Simulation summary

formula, symmetry, method, mass per unit volume [g/cm³], mean NN distance [Å], lattice parameter along the a axis [Å], c [Å], ⟨d⟩ from the Cu site to its 2 NNs [Å]
Cu2OSe, I-42d, r²SCAN, 6.152, 2.049, 4.870, 10.11, 1.939